Within rev-vdW-DF2, VMnNiSi (F-43m, #216) (at 16 GPa) is found to have a calculated VBM–CBM gap of 0.00 eV.
Within LDA, Heusler Ni2MnSn (+1.6% biaxial strain in the (111) plane, other dimensions held) is found to have a calculated VBM–CBM gap of 0.00 eV.
Within WC, m-Ni4B3 is found to have an average DOS within approximately ±0.4 eV of the Fermi level of 0.410 states/eV per atom.
Within PET-MAD-S 1.6 (machine-learned potential), In3ScAl2N6 (P31m, #157) (-2.4% uniaxial strain along [11-20]) is found to have a volume per atom of 13.4 Å^3/atom.
Within PBEsol, In5P2As3 (Imm2, #44) is found to have a volume per atom of 26.9 Å^3/atom.
BaSrO2 (R-3m, #166) was studied in HSE06@PBE, where its calculated direct gap Eg,dir equals 4.100 eV.
Ta2CS (R-3m, #166) (-1.2% biaxial strain in the (10-10) plane) was studied in r2SCAN, where its volume per atom equals 13.6 Å^3/atom.
Within PBE, a sheet of GaN is found to have a CBM depth below vacuum of 3.13 eV.
Within r2SCAN+D3(BJ), Mg10GeBi (C2, #5) (at 3 GPa) is found to have an average DOS within approximately ±0.4 eV of the Fermi level of 0.408 states/eV per atom.
Within PBE0+D3(BJ), Mg3Cd2O5 (Immm, #71) (+3% biaxial strain in the (001) plane) is found to have a calculated direct gap Eg,dir of 4.053 eV.
Within EAM (force field), B2 iron monoaluminide (-1% uniaxial strain along [001]) (remark: without LO-TO splitting) is found to have a highest phonon wavenumber at q = 0 (without LO–TO splitting) of 270 cm⁻¹.
Within HSE06@PBE, LiAgTa2O6 (R3, #146) is found to have a calculated VBM–CBM gap of 4.17 eV.